DFT results

Bi diffusion in bulk Cu / r²SCAN (remark: this method missed its lab check) / migration barrier of the pair of substitutional Bi and a vacancy on Cu sites: 0.91 eV